surface reaction cyclo[CCCH2CHCHCHCHCH](ads) → cyclo[CCCH2CHCHCCHCH](ads) + H(ads) on IrAl(110) with mixed Al/Ir termination
functional: rev-vdW-DF2
remark: not checked against measurements
reaction energy (each species adsorbed separately): 0.26 eV

surface reaction AlCl3(ads) + ScBr3(ads) → AlBrCl3(ads) + ScBr2(ads) on Al/Sc-terminated Al3Sc(111)
functional: rev-vdW-DF2
remark: this method puts whole depositions too far uphill
reaction energy (each species adsorbed separately): 1.34 eV

amorphous Si3N4 film surface with NH2 and NH site densities of 4.3 and 4.3 nm⁻², respectively, reaction [C6H4N3]* + HfCl4 → Cl* + [C6H4N3]HfCl3 at a full inhibitor layer of benzotriazole (bound by benzotriazole + NH2* → C6H4N3* + NH3; 3.4 per nm²), less one molecule per cell,, surface cell area 1.16 nm²
functional: r2SCAN+rVV10
remark: not checked against measurements; its edge-sharing tetrahedra may be unusually reactive; one patch of a glass that a learned potential made; the slab has a lower form
reaction energy (from the separated reactants to the adsorbed products): -0.89 eV
reaction energy (from the separated reactants to the separated products): 0.25 eV

CH2C(a) → CH2(a) + C(a) on the tungsten (110) surface
functional: r2SCAN+rVV10//rev-vdW-DF2
remark: not checked against measurements
reaction energy (each species adsorbed separately): -0.46 eV

the reaction RhCl3* + H* → RhCl2* + HCl* on Si-terminated MnP-type RhSi(011) (axes b < a < c)
functional: r2SCAN+rVV10//rev-vdW-DF2
remark: this method puts whole depositions too far uphill
reaction energy (each species adsorbed separately): 0.58 eV

cyclo[CCCH2CH2CCHCH2CH]* → cyclo[CCCH2CH2CCCH2CH]* + H* on Ir(111)
functional: rev-vdW-DF2
remark: not checked against measurements
reaction energy (each species adsorbed separately): -0.07 eV

reaction Ru(acac)3* + H* → Ru(acac)2* + Hacac* on Ru(0001), Hacac: acetylacetone (enol), acac: acetylacetonate
functional: rev-vdW-DF2
remark: this method puts whole depositions too far uphill; an adsorbed state has a lower form, perhaps behind a barrier
reaction energy (each species adsorbed separately): -1.33 eV

the reaction Ta(N(CH3)2)2(NH)* → Ta(N(CH3)2)2* + NH* on N-terminated ε-TaN(10-11)
functional: rev-vdW-DF2
remark: this method puts whole depositions too far uphill
reaction energy (each species adsorbed separately): 0.48 eV

amorphous Al2O3 surface with an OH density of 7.2 nm⁻², reaction O-[C4H12NSi]* + Mo(NMe2)4 → O-Mo(NMe2)3* + [C4H12NSi]NMe2 (Mo(NMe2)4 = tetrakis(dimethylamido)molybdenum) at a full inhibitor layer of bis(dimethylamino)dimethylsilane (bound by SiMe2(NMe2)2 + H* → SiC4H12N* + C2H7N; 1.8 per nm²), surface cell area 1.11 nm²
functional: optB88-vdW//r2SCAN+rVV10
remark: not checked against measurements; its electronic state is in doubt; one patch of a glass that a learned potential made; the slab has a lower form
reaction energy (from the separated reactants to the adsorbed products): 1.03 eV

reaction Ni(dmap)2* + O* → Ni(CH3N(CH2)CH2CH(CH3)O)(dmap)* + OH* on Ni(111), dmap: 1-dimethylamino-2-propoxide
functional: RPBE//rev-vdW-DF2
remark: this method puts whole depositions too far uphill
reaction energy (each species adsorbed separately): 0.38 eV

clean TiN(100) surface, reaction [C4H9S]* + Ru(chd)(CO)3 → [C4H9S]Ru(chd)(CO)2* + CO (Ru(chd)(CO)3 = tricarbonyl(1,3-cyclohexadiene)ruthenium) at a full inhibitor layer of butanethiol (bound by BuSH → C4H9S* + ½ H2; 5.6 per nm²), less one molecule per cell,, surface cell area 1.78 nm²
functional: r2SCAN+rVV10
remark: not checked against measurements; other bonds change too; the reference layer relaxed to a lower form
reaction energy (from the separated reactants to the adsorbed products): 1.10 eV
reaction energy (from the separated reactants to the separated products): 1.11 eV

cyclo[CH2CH2CH2CH2CH]* → cyclo[CH2CH2CH2CHCH]* + H* on Rh(211)
functional: optB88-vdW//rev-vdW-DF2
remark: not checked against measurements
reaction energy (each species adsorbed separately): -0.55 eV

C–H bond cleavage in EtCpH* to give (EtCp)* and H* over Co(0001), EtCpH: 1-ethylcyclopentadiene
functional: optB88-vdW//rev-vdW-DF2
remark: not checked against measurements
reaction energy (each species adsorbed separately): -0.55 eV

amorphous TiO2 surface with an OH density of 4.1 nm⁻², reaction O-H* + butanal → O-(butanal·H)*, surface cell area 1.46 nm²
functional: r2SCAN+rVV10
remark: not checked against measurements; one patch of a glass that a learned potential made
reaction energy (from the separated reactants to the adsorbed products): -1.00 eV

CH3CH(CH2)CH3* dissociation to CH3C(CH2)CH3* + H* on the CoAl(110) surface exposing both Al and Co
functional: rev-vdW-DF2
remark: not checked against measurements
reaction energy (each species adsorbed separately): -0.64 eV

bare Si0.5Ge0.5(100) in the p(2×2) buckled-dimer reconstruction, reaction Si2H6 → SiH3* + SiH3*, surface cell area 1.22 nm²
functional: r2SCAN+rVV10
remark: not checked against measurements; one random arrangement of the alloy
reaction energy (from the separated reactants to the adsorbed products): -2.19 eV